Computed values

[r²SCAN] L12 ZrIr3, element: Ir: surface energy of the lowest termination of the easiest face = 2.59 J/m², work function of the lowest termination of the easiest face = 4.70 eV, share of Ir in the easiest face as seen from above = 74 %
[r²SCAN] BiV3O9 (C2/m, monoclinic): density = 5.04 g/cm³, energy above competing phases = 40 meV/atom, cohesive energy = 5.49 eV/atom
[r²SCAN] Ca5Lu2O8 (Immm, orthorhombic): magnetic moment = 0.00 μB per atom
[r²SCAN] Zr4SiC2 (Cmcm, orthorhombic): elongation of the equilibrium shape = 1.07, flatness of the equilibrium shape = 1.03, share of the equilibrium shape on its main form of face = 49 %, mean surface energy of the equilibrium shape = 1.92 J/m², formation energy of a 5 nm particle = -0.631 eV per atom, sphericity of the equilibrium shape = 0.89
[r2SCAN+rVV10] SbTeF7 (P1, triclinic): formation energy = -2.36 eV per atom
[r²SCAN] Ba3SrZr2Nb2O12 (P-3): electronic permittivity by r2SCAN = 5.23
[r²SCAN] NiPd2Si3 (Pnma, orthorhombic), (111)-oriented surface, without spin polarization: surface energy = 1.47 J/m²
[r²SCAN] BaPd2Sn (Pmmn, orthorhombic), (001)-oriented surface: surface energy = 0.47 J/m²
[r²SCAN] NaHg2 (P6/mmm, hexagonal): magnetic moment = 0.00 μB per atom
[r²SCAN] Hf5Al3C (P63/mcm, hexagonal): theoretical band gap = 0.00 eV
[BEEF-vdW against the same mixture relaxed again] Ca7Mn16BeAs16 (Pm, monoclinic), compare: mixture: energy in BEEF-vdW above the mixture of its competing phases = 40 meV per atom
[HSE] AlCrV2O6 (R3, rhombohedral): theoretical band gap = 2.75 eV
[r²SCAN] BaMg2PtCu (P4/nmm): bulk modulus = 36 GPa
[r²SCAN] V3Ni9Cu3Zn (P21/m, monoclinic): shear modulus = 85 GPa, Young's modulus = 225 GPa
[r2SCAN+rVV10] Tl3CdBr2Cl3 (C2/m, monoclinic): volume = 29.1 Å³ per atom
[r2SCAN+rVV10] KInGe4Se6S4 (I-4): density = 3.19 g/cm³, energy above competing phases = 40 meV/atom, cohesive energy = 3.51 eV/atom
[r²SCAN] Tl2Sc3Zr2N4 (P-3m1, trigonal): theoretical band gap = 0.00 eV
[r²SCAN] SrCa2N2 (C2/m), (001) surface: surface energy = 0.77 J/m²
[r2SCAN+rVV10] Na2Ba4C12H7 (P-3m1, trigonal): energy above competing phases = 10 meV/atom, states at Fermi level = 0.13 per eV per atom
[r²SCAN] Fe3AlSb (I4/m): formation energy = -0.05 eV per atom
[r²SCAN] Ti2CuAuSi2 (Pmc21, orthorhombic), (130)-oriented surface: surface energy = 1.77 J/m²
[r²SCAN] Pr3AsO6 (Pc), no spin: formation energy = -3.06 eV per atom
[r2SCAN+rVV10] Rb3CoSe3 (Cmce, orthorhombic): shear modulus = 7 GPa, Young's modulus = 18 GPa
[r²SCAN] La3DyNi4 (P3m1, trigonal), (0001)-oriented surface: surface energy = 0.47 J/m²